First-principles data

## W3MoTe2Se4S2 in P3m1
r²SCAN+rVV10 results
formation energy: -0.55 eV/atom